DFT results

When La2CuRhO6 in P21/m is calculated with r²SCAN+U, the magnetic moment is 0.10 μ_B/atom.
When RbYMnSe3 in Cmcm is calculated with r²SCAN+rVV10, the magnetic moment is 0.00 μ_B/atom.
When pyrochlore Ca2Ir2O7 is calculated with r2SCAN, the magnetic moment is 0.08 μ_B/atom.
When potassium iron(III) pyrophosphate in P21/c is calculated with r²SCAN+U, the magnetic moment is 0.00 μ_B/atom.
We ran r²SCAN+U on Na2SrNpF8 in I-4m2 and found that its magnetic moment is 0.25 μ_B/atom.
When YFe3Ga2 in P6/mmm is calculated with r2SCAN, the magnetic moment is 0.95 μ_B/atom.
When V2AuGa in P4/mmm is calculated with r2SCAN, the magnetic moment is 0.00 μ_B/atom.
When Co2AuZn3 in Cmmm is calculated with r2SCAN, the magnetic moment is 0.50 μ_B/atom.
We ran r2SCAN on Ac2NpPuN6 in P21/c and found that its magnetic moment is 0.10 μ_B/atom.
When RhAu5 in Cm is calculated with r2SCAN, the magnetic moment is 0.00 μ_B/atom.
We ran r2SCAN on CoPd3 in P63/mmc and found that its magnetic moment is 0.79 μ_B/atom. Measurements on CoPd3 (phase not stated) find a saturation moment per atom of 0.84 μB.
We ran r²SCAN+rVV10 on Na6InBr8 in Fm-3m and found that its magnetic moment is 0.00 μ_B/atom.